DFT results

Fe6AlGa in Amm2 by GGA-PBEsol => total magnetic moment per atom 1.6 μB per atom
MnPd3Ga2 in P4/mmm by HSE => total magnetic moment per atom 0.8 μB per atom
CaMnRuSi2 in I-4m2 by GGA-PBEsol => total magnetic moment per atom 0.5 μB per atom
HfMn6Sn6 in P6/mmm by r²SCAN => total magnetic moment per atom 1.6 μB per atom
Fe7Co2 in P-3m1, (0001) surface, 7.3 Å film by vdW-DF2 => total magnetic moment per atom 2.5 μB per atom
UAu2Al2 in Cmme, (110) surface, 4.3 Å film by PBEsol+SOC (remark: not the ground state) => total magnetic moment per atom 0.5 μB per atom
MnSbSe2Br in Pnma by GGA-PBEsol (remark: not the ground state) => total magnetic moment per atom 1.0 μB per atom
Sc3RuCo2Sn3 in P-62m by vdW-DF2 => total magnetic moment per atom 0.0 μB per atom
CoPt5 in P-62m, (10-10) surface, 4.1 Å film by HISS => total magnetic moment per atom 0.9 μB per atom
CoNi2, slab cut parallel to the (001) plane, about 12 Å thick ({111} on the underlying cubic axes), with Cu for the outermost Ni by r²SCAN => total magnetic moment per atom 0.9 μB per atom
Fe2Ga3 in P-3m1, (0001) surface, 14.6 Å film by r²SCAN => total magnetic moment per atom 1.0 μB per atom
Ti3In2 in R-3m, (0001) surface, 4.9 Å film by HSE12s => total magnetic moment per atom 0.8 μB per atom